Formula & Symmetry & Functional & E$_{form}$ [eV/atom] \\
\hline
CaMnRhP2 & I-4m2 & mBEEF & -0.8 \\
AgSn$_3$ & R$\bar{3}$m, no. 166 & HSE06 & 0.2 \\